Simulation summary

Calculations on Al(C2H5)2(dmap) adsorbed on Al/Ni-terminated NiAl(110) (dmap: 1-dimethylamino-2-propoxide) with r²SCAN+rVV10//rev-vdW-DF2 (remark: the same calculation in rev-vdW-DF2 missed its lab check on binding energies) yield a harmonic Gibbs free energy of adsorption at 10 Pa and 200 °C of -0.36 eV, a harmonic Gibbs free energy of adsorption at 10 Pa and 300 °C of -0.05 eV and a harmonic Gibbs free energy of adsorption at 10 Pa and 400 °C of 0.25 eV.